First-principles data

gaseous WI2 (name: tungsten diiodide) was studied in ωB97M-V//ωB97X-D3(BJ), where its W 5d share of the orbital emptied by vertical ionization equals 62 %, its I 5p share of the orbital emptied by vertical ionization equals 37 % and its root-mean-square radius of the orbital emptied by vertical ionization equals 2.0 Å.
Within ωB97M-V//ωB97X-D3(BJ), gaseous WF3(OH) (name: trifluoro(hydroxo)tungsten) is found to have a W 5d share of the orbital emptied by vertical ionization of 67 %, a W 6s share of the orbital emptied by vertical ionization of 26 %, a F 2p share of the orbital emptied by vertical ionization of 4 % and a root-mean-square radius of the orbital emptied by vertical ionization of 1.4 Å.
gaseous WHF2 (name: difluorohydridotungsten) was studied in ωB97M-V//ωB97X-D3(BJ) (remark: a ground state's spin is unsure), where its W 5d share of the orbital emptied by vertical ionization equals 80 %, its F 2p share of the orbital emptied by vertical ionization equals 16 % and its root-mean-square radius of the orbital emptied by vertical ionization equals 1.3 Å.
gaseous W(CO)4(NH3) (name: amminetetracarbonyltungsten) was studied in ωB97M-V//ωB97X-D3(BJ), where its W 5d share of the orbital emptied by vertical ionization equals 57 %, its O 2p share of the orbital emptied by vertical ionization equals 23 %, its C 2p share of the orbital emptied by vertical ionization equals 14 % and its root-mean-square radius of the orbital emptied by vertical ionization equals 1.8 Å.